Cu2Al3 [P-3m1], interstitial C, having pushed one Cu off its site | RPBE + defect scattering theory (remark: not checked against measurements; less reliable, as a host atom has left its site) | average residual resistivity per at.% over crystal directions, dilute limit: 32.2 μΩ cm per at.%
Al5W intermetallic [P6322], V(Al)-N(i) complex, vacancy on the 2b Al site, in a hole beside the vacant site | PBEsol + defect scattering theory (remark: not checked against measurements; only the initial slope, as a whole at.% may add far less; probably only metastable against splitting into two defects) | average residual resistivity per at.% over crystal directions, dilute limit: 41.6 μΩ cm per at.%
AuAl intermetallic [P21/m], rearranged defect that replaces one Al with Cl, unit cell angle β = 92° | r²SCAN + defect scattering theory (remark: not checked against measurements; less reliable, as a host atom has left its site) | average residual resistivity per at.% over crystal directions, dilute limit: 29.8 μΩ cm per at.% | a-axis residual resistivity per atomic percent in the dilute limit: 40.3 μΩ cm per at.% | dρ_0,b/dc (c → 0): 32.1 μΩ cm per at.% | c-axis residual resistivity per atomic percent in the dilute limit: 16.9 μΩ cm per at.%
Al2Lu intermetallic [Fd-3m], V(Lu)-C(i) complex | PBEsol + defect scattering theory (remark: not checked against measurements; a host atom left its site as it relaxed) | dρ_0/dc (c → 0): 58.8 μΩ cm per at.%